First-principles data

## Zn cluster with 5 atoms on θ-TaN(0001), the next N sites being fully occupied by NH, lowest form found, unreacted with the surface
DFT (PBEsol) results
remark: the same calculation in r2SCAN+rVV10 missed its lab check; includes a change of depth between the clusters; a larger cell may hold a lower, longer shape; an idealized termination
energy to split into adsorbed clusters of 3 and 2 atoms: 1.46 eV